{"compound": "tetragonal ErPt2Si2", "space_group": "No. 139", "system": "vacancy: Pt", "method": "r2SCAN, with the LDA for the positron", "remark": "may be too large", "share of the positron within 2 Å of the missing Pt [%]": 80}